formula; symmetry; case; functional; energy quantum of the softest of the three localised bromine vibrations with the host held fixed [meV]; ħω_2 of Br in the frozen host (ω_1 ≤ ω_2 ≤ ω_3) [meV]; highest Br vibrational frequency ħω in the rigid-lattice approximation [meV]
Ni2Si; Pnma, #62; diffusion of interstitial bromine, at rest Br takes a site of Si and pushes that atom out, at the highest saddle for diffusion in three dimensions, Br next to 7 Ni and 2 Si, host Si/Ni displaced off the lattice sites; r2SCAN; 17; 23; 27